{"compound": "ordered Ga0.5Al0.5(001)", "space_group": "P4/nmm", "method": "the study of adsorption in HSE06 (starting from r²SCAN's structures)", "HSE06 ΔE_ads(Cl) [eV]": -0.41}
{"compound": "Ni4CoTe8(0001)", "space_group": "P-3m1", "method": "the study of adsorption in HSE06 (starting from r²SCAN's structures)", "HSE06 ΔE_ads(Cl) [eV]": -1.00}